Simulation summary

Compound  Space group  Method  Mixing enthalpy with respect to F-43m CaO and F-43m SrO [meV atom⁻¹]
strontium calcium oxide (SrCaO2)  P-4m2, tetragonal  MS-B86bl  11.70